Hf4NbMoC2N4 (space group P1) / r2SCAN+SOC / density of states within about 0.4 eV of the Fermi level: 0.349 states/eV per atom
intermetallic Au5Ag6Sn (space group Immm) / DFT (LDA) / density of states within about 0.4 eV of the Fermi level: 0.284 states/eV per atom
ordered Zr0.25Ti0.75V2 (space group P3m1) / optPBE-vdW / density of states within about 0.4 eV of the Fermi level: 1.760 states/eV per atom
intermetallic Hf5Sn4 (space group P63/mcm), substitutional bismuth on the tin site (Bi_{Sn}) (8-fold site), 1-in-16 replacement / DFT-PBEsol / density of states within about 0.4 eV of the Fermi level: 0.494 states/eV per atom